SiO2 (space group Pna21), +3.6% uniaxial strain along [010], other dimensions held | GGA-PBEsol | ⟨dNN⟩: 1.619 Å | distance from oxygen to the closest atom in its first coordination shell: 1.619 Å | d_max from O to its first coordination shell: 1.620 Å